[Boltzmann equation in the hybrid HSE06] Ag2HgSnTe4 (space group I-42m), temperature: 300 (remark: k-mesh untested): average lattice thermal conductivity at 300 K from the Boltzmann transport equation (HSE06) = 1.18 W/(m·K), κL along the lowest-κ direction at 300 K (HSE06, BTE) = 1.15 W/(m·K), ratio of maximum to minimum directional lattice thermal conductivity at 300 K from the Boltzmann transport equation with HSE06 = 1.04
[Boltzmann equation in the hybrid HSE06] hafnium titanium oxide (Hf2TiO6) (space group Pbcn), temperature: 300: average lattice thermal conductivity at 300 K from the Boltzmann transport equation (HSE06) = 4.37 W/(m·K), κL along the lowest-κ direction at 300 K (HSE06, BTE) = 3.02 W/(m·K), ratio of maximum to minimum directional lattice thermal conductivity at 300 K from the Boltzmann transport equation with HSE06 = 1.67, average phonon linewidth as a percentage of frequency at 300 K from a BTE calculation at the HSE06 level = 2.09 %, off-diagonal share of the lattice thermal conductivity at 300 K in an HSE06 BTE calculation = 14.21 %
[Boltzmann equation in the hybrid HSE06] ordered Mg0.2Hg0.8Te (space group I-4m2), temperature: 300 (remark: k-mesh untested): average lattice thermal conductivity at 300 K from the Boltzmann transport equation (HSE06) = 1.05 W/(m·K), κL along the lowest-κ direction at 300 K (HSE06, BTE) = 0.87 W/(m·K), ratio of maximum to minimum directional lattice thermal conductivity at 300 K from the Boltzmann transport equation with HSE06 = 1.31
[Boltzmann equation in the hybrid HSE06] ordered ZnGe0.5Si0.5P2 (space group I-4), temperature: 300: average lattice thermal conductivity at 300 K from the Boltzmann transport equation (HSE06) = 30.19 W/(m·K), κL along the lowest-κ direction at 300 K (HSE06, BTE) = 29.63 W/(m·K), ratio of maximum to minimum directional lattice thermal conductivity at 300 K from the Boltzmann transport equation with HSE06 = 1.03, average phonon linewidth as a percentage of frequency at 300 K from a BTE calculation at the HSE06 level = 0.70 %, off-diagonal share of the lattice thermal conductivity at 300 K in an HSE06 BTE calculation = 0.00 %